Calculated properties

Q: What does CHGNet 0.3.0 (machine-learned potential) give for hexagonal Li3P (+2% biaxial strain in the (0001) plane) (remark: without LO-TO splitting)?
A: The ω_max(Γ) is 446 1/cm.

Q: What does DFT-PBEsol give for rhombohedral YSc2InN4 (space group R3m)?
A: The E_form is -1.44 eV per atom.